First-principles data

Formula	Case	Method	Remark	Result
gas-phase oxidative addition of SiH2Cl2 to [Rh(acac)(cod)] to give [RhH(SiHCl2)(acac)(cod)]	acac: acetylacetonate, cod: 1,5-cyclooctadiene	PW6B95-D3(BJ)//ωB97X-D3(BJ)	the same calculation in ωB97M-V missed its lab check on transition metals' reaction enthalpies	reaction enthalpy ΔHr (298 K) -19.6 kJ/mol
gas-phase reaction WO2Cl2 → WOCl2 + O	-	optB88-vdW//PBE0-D3(BJ)	not checked against measurements; a ground state's spin is unsure	heat of reaction, ΔH, at 298 K 732.3 kJ/mol
gas-phase ligand exchange Ta((CH3)3CN)(N(CH3)2)3 + Si2H6 → TaH((CH3)3CN)(N(CH3)2)2 + CH3N(CH3)SiH2SiH3	-	PBE0-D3(BJ)//ωB97X-D3(BJ)	not checked against measurements	reaction enthalpy ΔHr (298 K) 51.6 kJ/mol
vapor-phase ligand metathesis of SiHCl3 with SiH2Cl2 giving SiCl4 and SiH3Cl	-	CCSD(T)//ωB97X-D3(BJ)	not checked against measurements	reaction enthalpy ΔHr (298 K) 7.5 kJ/mol
gas-phase abstraction reaction of TiBr4 with CH3 to give TiBr3 and CH3Br	-	CCSD(T)//ωB97X-D3(BJ)	the same calculation in ωB97M-V missed its lab check on transition metals' reaction enthalpies	reaction enthalpy ΔHr (298 K) 22.1 kJ/mol
the gas-phase ligand exchange Si(CH3)3(N(CH3)2) + Si2H6 → SiH(CH3)2(N(CH3)2) + CH3SiH2SiH3	-	PBE0-D3(BJ)//ωB97X-D3(BJ)	not checked against measurements	reaction enthalpy ΔHr (298 K) 6.8 kJ/mol
gas-phase reaction SiH2Me2 + H2O → SiH2Me(OH) + CH4	-	ωB97M(2)//PBE0-D3(BJ)	-	ΔrH(298 K) -94.7 kJ/mol
gas-phase reaction Al(C2H5)2(CH3) → Al(C2H5)(CH3) + C2H5	-	ωB97M(2)//PBE0-D3(BJ)	not checked against measurements	heat of reaction, ΔH, at 298 K 326.5 kJ/mol
gas-phase reaction Al(C2H5)2(CH3O) → Al(C2H5)(CH3O)(CH2) + CH3	-	optB88-vdW//PBE0-D3(BJ)	not checked against measurements	heat of reaction, ΔH, at 298 K 332.7 kJ/mol
the gas-phase reaction BiH2(iPr) → BiH + C3H8	-	r²SCAN-D4//PBE0-D3(BJ)	not checked against measurements; spin-orbit coupling is treated only roughly	ΔrH(298 K) -26.2 kJ/mol
the gas-phase reaction WOF → WF + O	-	r²SCAN+rVV10//PBE0-D3(BJ)	not checked against measurements	heat of reaction, ΔH, at 298 K 751.3 kJ/mol
gas-phase reaction MoOF4 + cyclo[NHSiH2NHSiH2] → MoO(cyclo[NSiH2NHSiH2])F3 + HF	second reactant: a molecular model of a silazane ring of two Si; surface modeled: silicon nitride	PW6B95-D3(BJ)//ωB97X-D3(BJ)	not checked against measurements; a structure keeps a stray imaginary mode	reaction enthalpy ΔHr (298 K) 12.5 kJ/mol
gas-phase reaction CFCOH → CHF + CO	-	ωB97M-V//PBE0-D3(BJ)	not checked against measurements	heat of reaction, ΔH, at 298 K 43.7 kJ/mol
gas-phase reaction CuI → Cu + I	-	PBE0-D3(BJ)	not checked against measurements	heat of reaction, ΔH, at 298 K 266.7 kJ/mol; reaction entropy at 298 K and 1 bar 91 J/(mol K)
gas-phase reaction VEt4 + NH3 → VEt3(NH2) + C2H6	-	CCSD(T)//PBE0-D3(BJ)	not checked against measurements	ΔrH(298 K) -113.0 kJ/mol
gas-phase reaction TiCpEt3 → TiCpHEt2 + C2H4	-	r²SCAN-D4//PBE0-D3(BJ)	not checked against measurements	ΔrH(298 K) 123.0 kJ/mol
the gas-phase reaction SiCl3(CH2CH2CH3) + SiH3OSiOSiH3 → SiCl(OSiH3)2(SiCl2(CH2CH2CH3))	second reactant: a molecular model of a twofold Si, which is a silylene; surface modeled: silica	ωB97M-V//ωB97X-D3(BJ)	not checked against measurements	reaction enthalpy ΔHr (298 K) -133.9 kJ/mol; ΔGr at 1 bar and 100 °C -62.7 kJ/mol; ΔGr at 1 bar and 200 °C -42.5 kJ/mol; ΔGr at 1 bar and 300 °C -22.3 kJ/mol; ΔGr at 1 bar and 400 °C -2.0 kJ/mol
gas-phase reaction Rh(EtCp)(cod) → Rh(cyclo[C(CH2)CHCHCHCH])(cod) + CH3	cod: 1,5-cyclooctadiene	RPBE//PBE0-D3(BJ)	not checked against measurements	heat of reaction, ΔH, at 298 K 272.4 kJ/mol
gas-phase reaction MoOCl4 → MoCl4 + O	-	optB88-vdW//PBE0-D3(BJ)	not checked against measurements	heat of reaction, ΔH, at 298 K 540.9 kJ/mol
gas-phase reaction GeMe3(NEtMe) → GeHMe3 + MeN=CHMe	-	r²SCAN-D4//PBE0-D3(BJ)	not checked against measurements	ΔrH(298 K) 79.3 kJ/mol
gas-phase reaction MoH2Cp2 → MoCp2 + H2	-	ωB97M-V//PBE0-D3(BJ)	not checked against measurements	heat of reaction, ΔH, at 298 K 105.7 kJ/mol
gas-phase reaction Al(C2H5)2Cp → Al(C2H5)(CH2)Cp + CH3	-	ωB97M-V//PBE0-D3(BJ)	not checked against measurements	heat of reaction, ΔH, at 298 K 347.7 kJ/mol
the gas-phase reaction Ta((CH3)3CN)(N(CH3)2)3 → TaH((CH3)3CN)(N(CH3)2)2 + CH3NCH2	-	PBE0-D3(BJ)	not checked against measurements	heat of reaction, ΔH, at 298 K 194.5 kJ/mol; reaction entropy at 298 K and 1 bar 190 J/(mol K)
the gas-phase reaction SiF3(NHEt) → SiF3(NH2) + C2H4	-	ωB97M(2)//PBE0-D3(BJ)	not checked against measurements	ΔrH(298 K) 67.7 kJ/mol
gas-phase reaction RhF3 + H2 → RhHF2 + HF	-	CCSD(T)//PBE0-D3(BJ)	not checked against measurements; the program warned about an electronic state; a large T1 diagnostic	ΔrH(298 K) -123.5 kJ/mol
gas-phase reaction BiMe3 + HF → BiMe2F + CH4	-	CCSD(T)//PBE0-D3(BJ)	not checked against measurements	ΔrH(298 K) -70.0 kJ/mol
gas-phase reaction MoOF4 → MoOF3 + F	-	r²SCAN+rVV10//PBE0-D3(BJ)	-	heat of reaction, ΔH, at 298 K 470.4 kJ/mol
the gas-phase reaction SiCl3(OiPr) → SiHCl3 + Me2CO	-	r²SCAN-D4//PBE0-D3(BJ)	not checked against measurements	ΔrH(298 K) 163.3 kJ/mol
vapor-phase conversion of Mo(CO)5 into Mo(SiH3)2(CO)5 via Si2H6 oxidative addition	-	ωB97M-V//ωB97X-D3(BJ)	this method missed its lab check on transition metals' reaction enthalpies; the bond is only partly broken in the product	reaction enthalpy ΔHr (298 K) -74.0 kJ/mol; ΔGr at 1 bar and 100 °C -8.9 kJ/mol; ΔGr at 1 bar and 200 °C 8.6 kJ/mol; ΔGr at 1 bar and 300 °C 26.0 kJ/mol; ΔGr at 1 bar and 400 °C 43.2 kJ/mol
the gas-phase reaction MoOF → MoF + O	-	RPBE//PBE0-D3(BJ)	not checked against measurements	heat of reaction, ΔH, at 298 K 654.8 kJ/mol
gas-phase reaction Ga(iPr)3 + NH3 → Ga(iPr)2(NH2) + C3H8	-	CCSD(T)//PBE0-D3(BJ)	not checked against measurements	ΔrH(298 K) -75.8 kJ/mol
vapor-phase conversion of RuCl4 into RuH(NH2)Cl4 via NH3 oxidative addition	-	ωB97M-V//ωB97X-D3(BJ)	this method missed its lab check on transition metals' reaction enthalpies; a ground state's spin is unsure; spin-contaminated; a species has a lower, rearranged form; a species is a high-lying triplet, not what would really form	reaction enthalpy ΔHr (298 K) 184.0 kJ/mol; ΔGr at 1 bar and 100 °C 232.9 kJ/mol; ΔGr at 1 bar and 200 °C 245.2 kJ/mol; ΔGr at 1 bar and 300 °C 257.0 kJ/mol; ΔGr at 1 bar and 400 °C 268.4 kJ/mol